{"formula": "Ni3In", "sg": "Pm-3m", "case": "(110) surface, ending in 2 Ni over NiIn", "xc": "r2SCAN", "WF [eV]": 4.26}
{"formula": "AlIrO4(110) slab", "sg": "Cmmm", "case": "outermost layer O, subsurface Ir", "xc": "r2SCAN", "WF [eV]": 5.88}
{"formula": "W2C", "sg": "Pnnm", "case": "(010) surface, ending in W over C", "xc": "r2SCAN", "WF [eV]": 4.12, "measured": "W2C (phase not stated): work function 3.8 eV"}
{"formula": "Ti5Ga2C3(01-12) slab", "sg": "R-3m", "case": "outermost layer Ga, subsurface Ti, Ti, C and TiC", "xc": "r2SCAN", "WF [eV]": 3.89}